Crystal	Space group	Case	Functional	Nucleus-to-nucleus film thickness excluding hydrogen atoms [Å]	Shortest distance between non-H atoms [Å]
SiGe	C2/m	(100) surface, 11.9 Å film, hydrogen-capped	PBE	9.951	2.368
Si (111)	-	15.7 Å film, hydrogen-capped	PBEsol	13.29	2.348